DFT results

Task: estimate the r2SCAN meta-GGA result for a thin film exposing the (101̄0) face of VNi₃ (~8 Å thick).
Answer: vacuum work function 4.82 eV

Task: estimate the BEEF-vdW result for the (100) surface of Ni5Sn [Cmmm] (5.5 Å film).
Answer: vacuum work function 4.91 eV

Task: estimate the N12 result for a thin film exposing the (100) face of Ag₄Al₃ (thickness ≈ 11 Å, indexed as {211} in the underlying cubic cell, Cu substituted for the outermost Ag).
Answer: vacuum work function 4.17 eV

Q: What does vdW-DF-C09 give for a (0001) slab of Cu₃Al [P6₃/mmc] (8.4 Å thick)?
A: The vacuum work function is 4.71 eV.

Task: estimate the r²SCAN+SOC result for a (001) slab of Au₂Cu₃Al₂ [C2/m] (12.6 Å thick).
Answer: vacuum work function 4.36 eV

Task: estimate the HSE06 hybrid DFT result for a (110) slab of Ba₃Mg₄La [P4/mmm] (11.7 Å thick).
Answer: vacuum work function 2.52 eV

Task: estimate the HSE06 hybrid DFT result for a (110) slab of CaNiIn₄ [Cmcm] (12.7 Å thick).
Answer: vacuum work function 3.74 eV

Task: estimate the HSEsol result for a (110) slab of MgScNi [P4/mmm] (6.7 Å thick).
Answer: vacuum work function 3.56 eV

Q: What does DFT (PBEsol) give for a (100) slab of SrV₃O₈ [C2/m] (12.9 Å thick)?
A: The vacuum work function is 5.01 eV.

Q: What does r2SCAN meta-GGA give for a (101̄0) slab of SrAu₂Cu [R3̄m] (5.1 Å thick)?
A: The vacuum work function is 3.21 eV.

Task: estimate the DFT (PBEsol) result for a (100) slab of K₂NaCdF₆ [I4/m] (12.0 Å thick).
Answer: vacuum work function 7.69 eV

Q: What does DFT (PBEsol) give for a (112̄0) slab of LuAuSi [P6̄m2] (6.4 Å thick)?
A: The vacuum work function is 4.18 eV.

Task: estimate the DFT (PBEsol) result for a (10-10) film of ScZr8 (about 7 Å thick ({11-20} on the underlying hexagonal axes), with Hf for the outermost Zr).
Answer: vacuum work function 4.24 eV

Q: What does r2SCAN meta-GGA give for a thin film exposing the (100) face of Sc₂Se (about 7 Å thick, with silver in place of the outermost scandium)?
A: The vacuum work function is 4.04 eV.

Q: What does r²SCAN+D3(BJ)-ATM give for a (110) slab of HfZr₂Ag [P4/mmm] (4.4 Å thick)?
A: The vacuum work function is 3.92 eV.

Q: What does vdW-DF3-opt2 give for a (100) slab of MgGa₂SiAs₄ [I4̄2m] (14.4 Å thick)?
A: The vacuum work function is 4.43 eV.